Crystal  Case  Method  Remark  Result
In-Ga-O in the amorphous phase (In:Ga at. ratio 2:1)  In atom (bonded to 6 O at 2.10 to 2.33 Å), pristine, quenched model 4  r2SCAN with semicore states  such values missed their lab check, which had only other elements; a learned potential made the glass  indium-115 quadrupolar coupling C_Q -160 MHz
a-In–Ga–Zn–O with cation ratio In:Ga:Zn = 2:3:1  In atom (neighbours O at 2.12, 2.15, 2.15 and 2.30 Å; H at 1.82 Å; nearest metal Zn at 3.04 Å; 1.82 Å from the defect) at interstitial H (charge -1; as H on metal; nearest metals In at 1.8 Å, Ga at 1.9 Å, In at 2.5 Å, Zn at 2.6 Å and In at 3.2 Å)  LAK on r2SCAN geometries  such values missed their lab check, which had only other elements; a learned potential made the glass; usually not the lowest form at this charge  indium-115 quadrupolar coupling C_Q 259 MHz; asymmetry parameter η of the electric field gradient tensor 0.40